DFT results

| formula | symmetry | case | functional | remark | result |
|---|---|---|---|---|---|
| InGaZnO4 | P2/m | Sb on Ga's site, with its cations ordered, in its lowest form at each charge | HSE06 | not checked against measurements | defect relaxation volume for q = 0 13.0 Å³; dE_f/dε for biaxial strain in the (001) plane, tension positive, q = 0 -73 meV/%; dE_f/dε (uniaxial stress ∥ [100], tensile ε > 0, q = 0) 38 meV/% |
| Si-I | - | Ga_{Si}-Mn_{i}, in its lowest form at each charge | DD-r2SCAN | - | defect relaxation volume for q = 0 8.5 Å³; minimum dE_f/dε over defect orientations for biaxial tensile strain in the (001) plane, charge state 0 -74 meV/%; (dE_f/dε_∥)_max over orientations, (001) biaxial strain, tension positive, q = 0 -62 meV/%; strain derivative of the defect formation energy for uniaxial stress along [110] (tensile strain positive), charge state 0, minimum over defect orientations -35 meV/%; strain sensitivity of the defect formation energy under [110] uniaxial tensile stress, signed maximum over orientations (q = 0) -24 meV/% |